Relaxed structures from a DFT study of an ordered monolayer of the amine C10H6F17N (R-NH2 → RNH2*, R = 1H,1H,2H,2H-perfluorodecyl) on bare rutile SnO2(110)

They can include metastable forms, forms that only their symmetry keeps from distorting, and reference structures, such as a clean host or a free molecule. Many lattices were held, and may come from another functional. Learned potentials proposed many of the starting structures, and made any amorphous part.

A slab (20 C, 34 F, 12 H, 2 N, 48 O and 24 Sn atoms), relaxed in rev-vdW-DF2 with the first 36 atoms held:
140
Lattice="-9.0874 1.8329 0 1.2239 -7.3316 0 0 0 48" pbc="T T F"
O -0.701 -4.583 1
O -7.167 -0.917 1
O -4.546 0.916 1
Sn -2.011 -5.499 2.164
Sn 0.61 -3.666 2.164
Sn -5.856 0 2.164
O -5.841 -5.604 2.286
O -3.22 -3.771 2.286
O -7.269 -3.562 2.285
O -0.599 -1.938 2.286
O -4.648 -1.729 2.285
O -2.027 0.104 2.285
Sn -5.245 -3.666 2.57
Sn -2.623 -1.833 2.57
Sn -0.002 0 2.57
O -0.701 -4.583 3.616
O -7.167 -0.917 3.616
O -4.546 0.916 3.616
O -5.245 -3.666 4.556
O -2.624 -1.833 4.556
O -0.003 0 4.556
Sn -0.701 -4.582 5.634
Sn -7.167 -0.917 5.634
Sn -4.546 0.916 5.634
O -1.258 -6.576 5.745
O -2.765 -4.422 5.744
O -7.725 -2.91 5.745
O -0.144 -2.589 5.744
O -5.103 -1.077 5.745
O -6.61 1.077 5.744
Sn -6.555 -4.582 5.898
Sn -3.934 -2.749 5.898
Sn -1.313 -0.916 5.898
O -5.245 -3.666 7.166
O -2.623 -1.833 7.166
O -0.002 0 7.166
O -4.527 0.884 7.734
O -0.65 -4.594 7.763
O -7.168 -0.965 7.765
Sn -1.984 -5.501 9.011
Sn -5.864 -0.027 9.023
O -5.799 -5.668 9.13
O -3.17 -3.833 9.117
O -0.551 -2.002 9.142
Sn -8.463 -1.846 9.129
O -4.673 -1.692 9.224
O -2.051 0.144 9.223
Sn -5.223 -3.689 9.275
O -7.29 -3.527 9.251
Sn -2.605 -1.856 9.281
Sn -9.074 1.809 9.285
O -3.35 -6.37 10.317
O -0.741 -4.567 10.448
O -7.168 -0.868 10.461
O -5.142 -3.783 11.326
O -2.53 -1.953 11.328
O -9.014 1.71 11.34
Sn -4.527 0.892 12.285
O -1.291 -6.617 12.512
Sn -0.679 -4.637 12.508
O -7.713 -2.925 12.48
O -5.052 -1.059 12.481
Sn -7.122 -0.954 12.538
Sn -6.524 -4.612 12.716
O -2.741 -4.532 12.759
Sn -3.887 -2.778 12.752
O -0.074 -2.672 12.824
Sn -1.283 -0.964 12.776
O -6.511 1.019 12.803
O 1.192 -7.238 14.004
O -5.298 -3.584 13.99
O -2.63 -1.824 14.012
H -6.184 -2.271 14.644
H 0.33 -5.579 14.811
N -0.508 -4.96 14.763
N -6.722 -1.358 14.767
H -5.053 -0.109 14.913
H -2.572 -5.292 15.022
H -0.336 -4.024 15.145
H -7.573 -1.562 15.302
H -1.512 -6.691 15.391
H -7.628 0.967 15.374
C -1.629 -5.601 15.5
C -5.905 -0.395 15.545
H -4.913 -5.565 15.852
C -6.712 0.837 15.982
H -5.467 -0.916 16.415
F -3.429 -3.67 16.584
F -1.355 -2.88 16.676
C -1.677 -5.233 16.984
C -2.213 -3.827 17.215
F -0.139 -0.037 17.432
C -7.103 0.72 17.435
H -2.345 -5.937 17.504
H -0.685 -5.32 17.456
F -6.192 -4.257 17.467
F -7.814 -0.451 17.653
C -6.741 -5.413 17.958
F -5.967 0.631 18.228
F -2.703 -1.152 18.441
F -4.517 -2.413 18.634
C -2.398 -3.5 18.731
C -3.243 -2.23 19.089
F -3.012 -4.581 19.301
F -1.149 -3.369 19.277
F -7.529 -3.006 19.407
C -6.841 -5.291 19.521
F -0.013 -6.38 19.69
F -5.599 -5 20.005
C -7.83 -4.182 20.037
F -8.465 0.832 20.013
F -3.982 0.338 20.379
C -3.302 -1.924 20.636
F -5.577 -1.184 20.648
F -2.055 -1.542 21.037
C -4.328 -0.804 21.041
F -3.647 -3.066 21.295
F -8.426 -1.649 21.543
C -7.786 -3.947 21.595
F -0.959 -4.995 21.714
F -6.525 -3.574 21.951
C 0.308 -4.673 22.11
F 0.999 -6.961 22.209
F -3.697 -5.512 22.387
F -6.612 0.387 22.507
C -4.385 -0.5 22.585
F -3.134 -0.169 23.02
C -5.359 0.668 22.969
F -4.792 -1.627 23.237
C 0.287 -4.486 23.666
F -1.895 -3.461 23.746
F -0.157 -2.116 23.737
F -7.536 -2.405 24.114
F -0.172 -5.629 24.249
C -0.619 -3.309 24.169
C -5.491 0.951 24.503
F -5.096 -5.322 24.661
F -3.069 -6.078 25.047
F -6.015 -0.109 25.154
F -0.606 -3.314 25.519

A slab (20 C, 34 F, 12 H, 2 N, 48 O and 24 Sn atoms), relaxed in rev-vdW-DF2 with the first 36 atoms held:
140
Lattice="-9.0874 1.8329 0 1.2239 -7.3316 0 0 0 48" pbc="T T F"
O -0.701 -4.583 1
O -7.167 -0.917 1
O -4.546 0.916 1
Sn -2.011 -5.499 2.164
Sn 0.61 -3.666 2.164
Sn -5.856 0 2.164
O -5.841 -5.604 2.286
O -3.22 -3.771 2.286
O -7.269 -3.562 2.285
O -0.599 -1.938 2.286
O -4.648 -1.729 2.285
O -2.027 0.104 2.285
Sn -5.245 -3.666 2.57
Sn -2.623 -1.833 2.57
Sn -0.002 0 2.57
O -0.701 -4.583 3.616
O -7.167 -0.917 3.616
O -4.546 0.916 3.616
O -5.245 -3.666 4.556
O -2.624 -1.833 4.556
O -0.003 0 4.556
Sn -0.701 -4.582 5.634
Sn -7.167 -0.917 5.634
Sn -4.546 0.916 5.634
O -1.258 -6.576 5.745
O -2.765 -4.422 5.744
O -7.725 -2.91 5.745
O -0.144 -2.589 5.744
O -5.103 -1.077 5.745
O -6.61 1.077 5.744
Sn -6.555 -4.582 5.898
Sn -3.934 -2.749 5.898
Sn -1.313 -0.916 5.898
O -5.245 -3.666 7.166
O -2.623 -1.833 7.166
O -0.002 0 7.166
O -4.547 0.915 7.733
O -0.673 -4.559 7.765
O -7.192 -0.937 7.766
Sn -1.995 -5.483 9.011
Sn -5.874 -0.015 9.019
Sn 0.612 -3.663 9.136
O -5.807 -5.657 9.172
O -3.181 -3.817 9.175
O -7.303 -3.509 9.198
O -0.564 -1.987 9.193
O -4.686 -1.681 9.178
O -2.061 0.161 9.174
Sn 1.222 -7.33 9.284
Sn -5.243 -3.669 9.275
Sn -2.623 -1.828 9.276
O -3.323 -6.411 10.316
O -0.723 -4.601 10.456
O -7.145 -0.893 10.467
O 1.223 -7.33 11.335
O -5.241 -3.689 11.327
O -2.617 -1.815 11.326
Sn -4.545 0.915 12.284
Sn -0.719 -4.582 12.522
Sn -7.145 -0.917 12.547
O -2.795 -4.486 12.578
O -7.766 -2.885 12.641
O -0.094 -2.606 12.644
O -5.07 -1.02 12.573
O -1.332 -6.561 12.723
Sn -3.927 -2.751 12.726
Sn -6.562 -4.574 12.752
Sn -1.304 -0.917 12.763
O -6.534 1.06 12.752
O 1.216 -7.314 14.009
O -5.296 -3.561 14.001
O -2.556 -1.95 13.998
N -1.026 -4.244 14.749
H -1.524 -3.313 14.687
H -6.193 -2.166 14.694
N -6.749 -1.268 14.806
H -5.138 0.058 14.96
H -2.829 -5.203 15.162
H -0.113 -4.101 15.19
H -7.589 -1.498 15.346
H -7.729 1.049 15.371
H -1.372 -6.207 15.452
C -1.806 -5.201 15.568
C -5.976 -0.27 15.59
H -5.056 -5.458 15.931
C -6.837 0.928 16.02
H -5.521 -0.77 16.462
F -3.709 -3.412 16.677
F -1.711 -2.461 16.885
C -1.837 -4.842 17.057
C -2.499 -3.501 17.339
F -0.328 0.04 17.401
H -0.819 -4.815 17.48
F -6.374 -4.196 17.512
C -7.29 0.782 17.452
H -2.391 -5.626 17.598
F -8.013 -0.395 17.615
C -6.948 -5.356 17.965
F -6.191 0.674 18.29
F -3.142 -0.919 18.575
F -4.902 -2.25 18.779
C -2.753 -3.264 18.857
C -3.633 -2.019 19.226
F -3.374 -4.377 19.353
F -7.77 -2.955 19.398
C -7.104 -5.254 19.526
F -1.528 -3.145 19.459
F -0.27 -6.309 19.671
C -8.087 -4.128 20.027
F -8.78 0.872 19.981
F -5.878 -5.004 20.065
F -4.371 0.545 20.536
C -3.683 -1.715 20.77
F -5.96 -0.989 20.776
F -2.439 -1.315 21.163
C -4.716 -0.607 21.182
F -4.003 -2.868 21.424
F 0.37 -3.433 21.532
C -8.045 -3.885 21.587
F -1.229 -4.967 21.718
F -6.789 -3.487 21.933
C 0.036 -4.627 22.104
F 0.766 -6.901 22.209
F -4.014 -5.313 22.584
F -6.978 0.64 22.585
C -4.783 -0.32 22.727
C -5.737 0.866 23.109
F -3.533 -0.018 23.182
F -5.22 -1.447 23.36
C 0.02 -4.435 23.662
F -0.417 -2.062 23.722
F -2.157 -3.404 23.756
F -7.801 -2.363 24.106
F -0.445 -5.574 24.248
C -0.877 -3.251 24.165
C -5.93 1.102 24.645
F -5.465 -5.12 24.805
F -6.564 0.059 25.221
F -3.52 -6.038 25.262
F -0.851 -3.247 25.516

A slab (20 C, 34 F, 12 H, 2 N, 48 O and 24 Sn atoms), relaxed in rev-vdW-DF2 with the first 36 atoms held:
140
Lattice="7.8635 5.4987 0 -3.8451 5.4987 0 0 0 48" pbc="T T F"
O 0.697 4.582 1
O 3.318 6.415 1
O 5.939 8.248 1
Sn -0.614 3.666 2.164
Sn 2.007 5.498 2.164
Sn 4.628 7.331 2.164
O 0.594 1.937 2.285
O 3.216 3.77 2.285
O -1.823 5.394 2.286
O 5.837 5.603 2.285
O 0.799 7.226 2.286
O 3.42 9.059 2.286
Sn 2.619 1.833 2.57
Sn 5.24 3.666 2.57
Sn 7.861 5.499 2.57
O 0.697 4.582 3.616
O 3.318 6.415 3.616
O 5.939 8.248 3.616
O 2.619 1.833 4.556
O 5.24 3.666 4.556
O 7.861 5.499 4.556
Sn 0.696 4.582 5.634
Sn 3.317 6.415 5.634
Sn 5.939 8.248 5.634
O 0.139 2.589 5.745
O 2.76 4.421 5.745
O -1.367 4.743 5.744
O 5.381 6.254 5.745
O 1.254 6.576 5.744
O 3.875 8.409 5.744
Sn 1.308 0.917 5.898
Sn 3.929 2.749 5.898
Sn 6.551 4.582 5.898
O 2.619 1.833 7.166
O 5.24 3.666 7.166
O 7.861 5.499 7.166
O 3.293 6.45 7.736
O -1.923 2.801 7.765
O 0.648 4.599 7.766
Sn 1.978 5.502 9.022
Sn 4.633 7.36 9.021
Sn -0.624 3.681 9.126
O 3.163 3.832 9.112
O 5.796 5.674 9.111
O 0.551 2.002 9.153
O 0.825 7.192 9.233
O 3.443 9.024 9.228
Sn 2.605 1.857 9.285
Sn 5.219 3.697 9.269
O -1.799 5.362 9.252
Sn 7.843 5.522 9.283
O 3.353 6.358 10.321
O 0.736 4.563 10.462
O 5.946 8.204 10.452
O 2.546 1.97 11.342
O 5.136 3.821 11.311
O 7.766 5.623 11.337
Sn 3.302 6.431 12.292
O 3.817 8.392 12.43
Sn 0.667 4.636 12.534
O -1.387 4.764 12.5
O 1.289 6.615 12.493
Sn 5.879 8.294 12.518
Sn 1.278 0.97 12.734
Sn 3.93 2.81 12.746
O 0.067 2.674 12.843
O 2.725 4.533 12.812
Sn 6.521 4.62 12.752
O 5.289 6.322 12.776
O -3.782 5.422 14
O -1.166 7.284 13.994
O 1.45 9.116 13.996
H -0.078 6.051 14.66
H -2.737 4.076 14.751
N 0.406 5.115 14.762
N 5.466 8.578 14.766
H 3.452 8.042 15.019
H -0.318 4.499 15.143
H 2.465 5.397 15.156
H 4.625 6.682 15.171
H -1.511 2.971 15.27
C 4.43 7.736 15.427
H 1.848 2.983 15.576
C 1.551 5.141 15.711
C 1.689 3.759 16.351
H 1.371 5.913 16.476
F 4.045 3.538 16.666
H 0.766 3.53 16.908
C 4.373 7.896 16.952
H 4.357 8.959 17.249
F -1.127 2.307 17.285
C 2.845 3.668 17.326
F 5.622 5.888 17.259
H 3.44 7.441 17.319
F -1.264 6.821 17.527
C 5.526 7.203 17.651
F 2.931 4.822 18.091
C 2.682 2.457 18.302
F 1.15 7.523 18.732
F 1.506 2.634 18.98
C 5.445 7.245 19.209
F -0.254 0.726 19.333
C -0.046 7.746 19.372
F 4.158 6.967 19.578
F 5.74 8.523 19.607
F -0.604 5.428 19.696
F 5.855 4.988 19.85
C 6.392 6.237 19.95
F 3.879 3.389 20.107
C -0.279 6.565 20.38
F 1.802 5.414 20.569
F -1.324 6.899 21.189
C 0.99 6.256 21.271
C 6.595 6.581 21.468
F 1.672 7.411 21.518
F -0.389 2.123 21.555
F 4.318 10.29 21.617
F 5.394 6.968 21.991
C 7.147 5.382 22.317
F 6.143 4.474 22.491
F -0.356 4.678 22.463
F 2.107 3.716 22.637
C 0.638 5.595 22.652
F 2.957 5.68 23.242
C 1.857 4.87 23.319
F 0.187 6.57 23.494
F 0.993 0.991 23.562
C -0.178 0.31 23.729
F 4.852 9.165 24.045
F 6.77 6.639 24.309
C 4.106 10.107 24.698
C 1.658 4.485 24.821
F 0.525 3.761 24.975
F 2.915 9.554 25.066
F 2.71 3.731 25.215
F 1.595 5.58 25.604
F -1.747 5.423 25.752
C -2.997 4.986 26.012
F 0.179 0.448 26.687
F 4.949 9.381 26.788

A slab (10 C, 17 F, 6 H, 1 N, 32 O and 16 Sn atoms), relaxed in rev-vdW-DF2 with the first 24 atoms held:
82
Lattice="5.2423 3.6658 0 -3.8451 5.4987 0 0 0 48" pbc="T T F"
O 0.697 4.582 1
O 3.318 6.415 1
Sn -0.614 3.666 2.164
Sn 2.007 5.498 2.164
O 0.594 1.937 2.285
O 3.216 3.77 2.285
O -1.823 5.394 2.286
O 0.799 7.226 2.286
Sn 2.619 1.833 2.57
Sn 5.24 3.666 2.57
O 0.697 4.582 3.616
O 3.318 6.415 3.616
O 2.619 1.833 4.556
O 5.24 3.666 4.556
Sn 0.696 4.582 5.634
Sn 3.317 6.415 5.634
O 0.139 2.589 5.745
O 2.76 4.421 5.745
O -1.367 4.743 5.744
O 1.254 6.576 5.744
Sn 1.308 0.917 5.898
Sn 3.93 2.749 5.898
O 2.619 1.833 7.166
O 5.24 3.666 7.166
O 0.723 4.547 7.754
O 3.338 6.383 7.754
Sn -0.592 3.659 9.052
O -1.771 5.334 9.122
Sn 2.006 5.475 9.056
O 0.837 7.157 9.131
O 0.566 1.973 9.235
O 3.192 3.807 9.239
Sn -1.213 7.311 9.29
Sn 1.416 9.136 9.272
O -1.957 2.801 10.363
O 0.676 4.607 10.46
O -1.159 7.215 11.346
O 1.498 9.019 11.315
Sn -1.91 2.738 12.343
O 0.109 2.557 12.522
O 2.799 4.441 12.472
Sn 0.736 4.536 12.551
Sn 0.11 8.219 12.736
O -1.322 4.641 12.821
Sn -2.531 6.357 12.771
O 1.338 6.506 12.819
O 2.577 1.886 13.996
O 5.171 3.72 13.993
H 1.501 3.129 14.638
N 1.043 4.075 14.763
H 2.874 5.067 15.032
H 0.132 3.947 15.225
H 0.79 6.701 15.304
C 1.959 4.873 15.616
F -2.103 3.994 15.747
C 1.305 6.159 16.112
H 2.27 4.255 16.472
C 2.332 7.085 16.723
F 1.232 1.119 16.903
F 4.417 3.185 16.922
H 0.552 5.927 16.884
F 3.193 6.394 17.555
C 1.671 8.209 17.58
C -2.674 5.766 17.965
F -1.402 5.328 18.233
F 0.73 3.224 18.364
F 1.248 7.604 18.737
F -0.726 1.071 19.204
C 0.637 1.012 19.251
F 2.529 2.433 19.406
C 1.164 2.474 19.424
F 1.773 5.173 19.888
F -2.831 5.769 20.33
F -0.619 3.557 20.581
C 0.693 3.206 20.737
C 1.54 4.49 21.047
F -0.186 6.103 21.49
F 2.734 4.102 21.58
F 0.792 2.373 21.81
C 0.879 5.492 22.05
F 1.79 6.434 22.379
F 0.484 4.851 23.171

A slab (10 C, 17 F, 6 H, 1 N, 32 O and 16 Sn atoms), relaxed in rev-vdW-DF2 with the first 24 atoms held:
82
Lattice="5.2423 3.6658 0 -3.8451 5.4987 0 0 0 48" pbc="T T F"
O 0.697 4.582 1
O 3.318 6.415 1
Sn -0.614 3.666 2.164
Sn 2.007 5.498 2.164
O 0.594 1.937 2.285
O 3.216 3.77 2.285
O -1.823 5.394 2.286
O 0.799 7.226 2.286
Sn 2.619 1.833 2.57
Sn 5.24 3.666 2.57
O 0.697 4.582 3.616
O 3.318 6.415 3.616
O 2.619 1.833 4.556
O 5.24 3.666 4.556
Sn 0.696 4.582 5.634
Sn 3.317 6.415 5.634
O 0.139 2.589 5.745
O 2.76 4.421 5.745
O -1.367 4.743 5.744
O 1.254 6.576 5.744
Sn 1.308 0.917 5.898
Sn 3.93 2.749 5.898
O 2.619 1.833 7.166
O 5.24 3.666 7.166
O 0.722 4.552 7.753
O 3.335 6.386 7.753
Sn -0.592 3.661 9.046
O -1.772 5.333 9.125
Sn 2.005 5.476 9.057
O 0.837 7.158 9.138
O 0.566 1.975 9.225
O 3.19 3.808 9.236
Sn -1.215 7.311 9.289
Sn 1.415 9.138 9.273
O -1.949 2.798 10.358
O 0.678 4.599 10.462
O -3.754 5.371 11.317
O -1.17 7.219 11.343
Sn -1.905 2.74 12.335
O 2.807 4.448 12.486
O 0.109 2.56 12.552
Sn 0.743 4.538 12.554
Sn 0.1 8.215 12.734
O -1.32 4.639 12.837
Sn -2.534 6.355 12.776
O 1.336 6.511 12.769
O 2.563 1.897 13.994
O 5.189 3.675 13.997
H 1.422 3.171 14.681
N 1.044 4.149 14.782
H 3.007 4.815 15.13
H 1.6 6.951 15.081
H 0.127 4.105 15.245
C 2.031 4.861 15.641
C 1.627 6.301 15.97
F -2.171 5.491 16.326
H 0.623 6.34 16.424
F -1.329 3.093 16.463
H 2.142 4.284 16.576
C 2.61 6.892 16.954
F 1.064 8.697 17.184
C -2.842 4.751 17.265
F 2.582 6.198 18.146
F 0.561 1.851 18.156
F -1.075 7.21 18.302
C -2.332 5.205 18.67
C 1.59 1.27 18.839
F -1.076 4.697 18.86
F 1.544 3.978 19.507
F -3.166 4.704 19.624
C 1.513 1.734 20.334
C 1.976 3.217 20.557
F 3.339 3.249 20.587
F 0.221 1.614 20.753
F -1.538 6.415 21.086
F 2.233 6.03 21.278
F 0.107 4.145 21.71
C 1.426 3.85 21.879
C 2.153 5.166 22.317
F 3.396 4.904 22.77
F 1.557 2.946 22.895
F 1.444 5.745 23.311

A slab (10 C, 17 F, 6 H, 1 N, 32 O and 16 Sn atoms), relaxed in rev-vdW-DF2 with the first 24 atoms held:
82
Lattice="-6.4663 3.6658 0 -5.2423 -3.6658 0 0 0 48" pbc="T T F"
O -7.167 -0.917 1
O -4.546 0.916 1
Sn -5.856 0 2.164
Sn -3.235 1.833 2.164
O -4.648 -1.729 2.285
O -9.686 -0.105 2.286
O -2.027 0.104 2.285
O -7.065 1.728 2.286
Sn -2.623 -1.833 2.57
Sn -0.002 0 2.57
O -7.167 -0.917 3.616
O -4.546 0.916 3.616
O -2.624 -1.833 4.556
O -0.003 0 4.556
Sn -7.167 -0.917 5.634
Sn -4.546 0.916 5.634
O -5.103 -1.077 5.745
O -9.231 -0.756 5.744
O -2.482 0.756 5.745
O -6.61 1.077 5.744
Sn -3.934 -2.749 5.898
Sn -1.313 -0.916 5.898
O -2.623 -1.833 7.166
O -0.002 0 7.166
O -7.148 -0.946 7.753
O -4.524 0.886 7.751
Sn -5.858 -0.026 9.048
Sn -8.455 -1.84 9.053
O -9.637 -0.169 9.138
O -7.02 1.66 9.13
O -4.674 -1.695 9.232
O -2.05 0.143 9.226
Sn -9.072 1.811 9.279
Sn -6.451 3.639 9.284
O -4.575 0.951 10.353
O -7.18 -0.894 10.466
O -8.997 1.729 11.325
O -6.393 3.557 11.336
Sn -4.534 0.884 12.328
O -5.075 -1.058 12.537
O -2.518 0.72 12.527
Sn -7.153 -0.961 12.56
Sn -10.355 0.899 12.737
O -9.214 -0.865 12.766
O -6.512 1.012 12.833
Sn -7.744 2.717 12.779
O -5.288 -3.534 13.991
O -9.069 1.814 14.001
H -6.059 -1.986 14.689
N -6.875 -1.33 14.788
H -4.503 2.552 15.068
H -6.556 -0.46 15.234
H -2.814 0.647 15.188
C -7.837 -2.05 15.665
C -9.123 -1.271 15.963
F -6.885 1.97 16.172
H -8.904 -0.271 16.371
F -4.898 0.316 16.546
H -7.318 -2.273 16.614
C -4.689 1.628 16.988
C -6.108 2.227 17.271
F -11.221 -0.083 17.415
F -2.586 -1.535 17.695
F -3.994 1.529 18.172
F -7.038 0.308 18.312
C -6.86 1.653 18.525
C -8.27 2.301 18.802
F -1.624 -0.028 19.015
F -4.722 -1.287 19.288
F -6.09 1.829 19.632
F -9.287 0.379 19.773
C -9.028 1.692 20.043
C -3.918 -1.258 20.393
F -3.655 0.04 20.722
F -6.914 -1.256 20.868
F -8.22 1.771 21.139
F -4.978 -3.207 21.308
C -4.705 -1.9 21.589
C -6.071 -1.211 21.924
F -5.891 0.077 22.288
F -3.936 -1.839 22.713
F -6.638 -1.879 22.954

A slab (20 C, 34 F, 12 H, 2 N, 80 O and 40 Sn atoms), relaxed in rev-vdW-DF2 with the first 60 atoms held:
188
Lattice="13.1059 9.1646 0 -3.8451 5.4987 0 0 0 48" pbc="T T F"
O 0.697 4.582 1
O 3.318 6.415 1
O 5.939 8.248 1
O 8.56 10.081 1
O 11.181 11.913 1
Sn -0.614 3.666 2.164
Sn 2.007 5.498 2.164
Sn 4.628 7.331 2.164
Sn 7.249 9.164 2.164
Sn 9.871 10.997 2.164
O 0.594 1.937 2.285
O 3.216 3.77 2.285
O -1.823 5.394 2.286
O 5.837 5.603 2.285
O 0.799 7.226 2.286
O 8.458 7.436 2.285
O 3.42 9.059 2.286
O 11.079 9.269 2.285
O 6.041 10.892 2.286
O 8.662 12.725 2.286
Sn 2.619 1.833 2.57
Sn 5.24 3.666 2.57
Sn 7.861 5.498 2.57
Sn 10.483 7.331 2.57
Sn 13.104 9.164 2.57
O 0.697 4.582 3.616
O 3.318 6.415 3.616
O 5.939 8.248 3.616
O 8.56 10.08 3.616
O 11.181 11.913 3.616
O 2.619 1.833 4.556
O 5.24 3.666 4.556
O 7.861 5.499 4.556
O 10.482 7.332 4.556
O 13.103 9.165 4.556
Sn 0.696 4.582 5.634
Sn 3.317 6.415 5.634
Sn 5.939 8.248 5.634
Sn 8.56 10.081 5.634
Sn 11.181 11.914 5.634
O 0.139 2.589 5.745
O 2.76 4.421 5.745
O -1.368 4.743 5.744
O 5.381 6.254 5.745
O 1.254 6.576 5.744
O 8.002 8.087 5.745
O 3.875 8.409 5.744
O 10.624 9.92 5.745
O 6.496 10.242 5.744
O 9.117 12.075 5.744
Sn 1.308 0.917 5.898
Sn 3.93 2.749 5.898
Sn 6.551 4.582 5.898
Sn 9.172 6.415 5.898
Sn 11.793 8.248 5.898
O 2.619 1.833 7.166
O 5.24 3.666 7.166
O 7.861 5.498 7.166
O 10.483 7.331 7.166
O 13.104 9.164 7.166
O 0.741 4.568 7.744
O 11.182 11.868 7.741
O 3.336 6.378 7.762
O 5.961 8.215 7.753
O 8.586 10.05 7.759
Sn -0.604 3.654 8.982
O -1.778 5.328 9.101
Sn 2.032 5.494 9.083
O 0.845 7.163 9.145
Sn 4.626 7.307 9.054
O 3.458 8.988 9.121
Sn 7.271 9.154 9.051
O 6.094 10.831 9.123
Sn 9.866 10.973 9.073
O 8.707 12.661 9.142
O 0.565 1.981 9.216
O 3.188 3.806 9.239
O 5.814 5.641 9.237
O 8.432 7.47 9.24
O 11.053 9.305 9.236
Sn -3.828 5.479 9.282
Sn -1.213 7.305 9.283
Sn 1.409 9.144 9.289
Sn 4.037 10.965 9.272
Sn 6.654 12.808 9.285
O -1.928 2.795 10.364
O 0.647 4.605 10.369
O 5.901 8.298 10.362
O 3.306 6.441 10.474
O 8.537 10.108 10.462
O -3.75 5.404 11.327
O -1.162 7.2 11.33
O 1.477 9.058 11.342
O 4.123 10.844 11.314
O 6.726 12.714 11.34
Sn 5.947 8.228 12.344
Sn -1.901 2.729 12.356
Sn 0.688 4.568 12.365
O 2.715 4.384 12.483
O 5.424 6.268 12.518
O 7.974 8.058 12.472
O 10.664 9.938 12.501
Sn 8.592 10.031 12.548
O 0.129 2.612 12.61
Sn 3.35 6.352 12.568
Sn 0.101 8.209 12.739
Sn 5.344 11.876 12.739
Sn 7.999 13.718 12.747
O -1.322 4.655 12.782
Sn -2.516 6.395 12.819
O 1.289 6.47 12.818
O 3.958 8.325 12.825
Sn 2.759 10.047 12.766
O 6.537 10.136 12.825
O 9.211 12 12.823
O 2.615 1.886 14.002
O 5.207 3.723 13.989
O 7.834 5.573 13.991
O 10.447 7.393 13.987
O 13.051 9.217 13.998
H 9.666 8.836 14.629
H 4.494 5.253 14.653
N 3.697 5.928 14.784
N 8.94 9.597 14.758
H 2.309 4.37 14.998
H 7.363 8.243 15.03
H 9.384 10.406 15.213
H 4.038 6.772 15.263
H 1.212 6.774 15.412
H 6.559 10.752 15.351
F -0.137 4.605 15.5
C 2.713 5.187 15.615
C 7.879 9.019 15.619
F 4.927 8.794 15.756
C 6.906 10.072 16.145
C 1.6 6.076 16.17
H 3.252 4.697 16.44
F -2.607 5.137 16.352
H 8.354 8.493 16.459
C 0.459 5.189 16.617
F 6.394 4.549 16.827
C 5.7 9.391 16.751
F 8.506 6.035 16.914
F -0.883 7.139 16.865
H 7.385 10.691 16.925
H 1.953 6.669 17.03
F 11.974 9.677 17.284
F 0.922 4.146 17.39
C -0.646 5.927 17.44
C -1.997 5.152 17.568
F 6.084 8.366 17.594
C 4.792 10.351 17.58
F -1.73 3.86 17.943
C 3.357 9.809 17.901
F 3.421 8.456 18.101
F 8.591 13.153 18.088
F 4.453 5.706 18.364
F 9.756 8.163 18.393
C 12.463 8.995 18.36
F 9.67 10.378 18.545
F 0.904 1.626 18.554
C -2.999 5.765 18.612
F -0.148 6.143 18.706
F 5.45 10.597 18.762
F 4.667 3.548 18.854
C 5.005 4.812 19.243
C 6.565 4.961 19.181
F 6.871 6.29 19.197
C 9.996 9.231 19.215
C 11.516 9.265 19.585
F 2.257 4.446 19.835
F -2.636 5.362 19.866
F 7.762 9.316 20.003
F 11.797 10.493 20.107
F 2.645 6.611 20.161
F 3.259 9.863 20.284
C 9.026 9.107 20.436
F 11.745 8.313 20.537
C 4.403 5.078 20.669
C 2.861 5.356 20.653
F 9.095 7.879 20.987
F 5.031 6.161 21.214
F 4.644 3.985 21.449
F 9.325 10.034 21.373
F 0.898 5.725 21.927
C 2.166 5.276 22.05
F 2.133 4.007 22.505
F 2.82 6.051 22.946
